At the hybrid DFT (HSE06) level, X2-LSO (001) [#15] (Lu-terminated, with O beneath, from the bulk band edges) shows an IP of 6.01 eV. At the hybrid DFT (HSE06) level, Nb8Cu2O21 (110) [#12] (O-terminated, with O and CuNb beneath, from the bulk band edges) shows an EA of 4.39 eV.